(ClO₂)BF₄ [Cc, monoclinic]
functional: r²SCAN+rVV10 shifted to the HSE06 gap
refractive index (589 nm, 32° from c): 1.48
RI at 589 nm (vibration direction 42° from a): 1.70
index of refraction along b at a wavelength of 589 nm: 1.77